Calculated properties

We ran r2SCAN on boron-doped diamond (Fd-3m, 3.12% of C sites substituted, 5.5×10²¹ cm⁻³) (periodic neutral impurities, r2SCAN lattice of the undoped host, spin-orbit coupling neglected) (remark: not checked against measurements) and found that its free holes per dopant is 1.
When Cd-doped InAlP2 (P-4m2, 1.4×10²¹ cm⁻³, 12.5% of Al sites substituted) (ordered alloy phase, periodic dopants in the neutral charge state, undoped r2SCAN lattice vectors, spin-orbit effects omitted) is calculated with TASK on r2SCAN geometries (remark: not checked against measurements), the free holes per dopant is 1.
We ran TASK on r2SCAN geometries on Mg-substituted InSb (F-43m, 1.56% Mg occupancy on the In site, 2.3×10²⁰ cm⁻³) (neutral dopants in a periodic supercell, lattice constants fixed at the undoped r2SCAN+rVV10 values, without SOC) (remark: not checked against measurements) and found that its free holes per dopant is 1.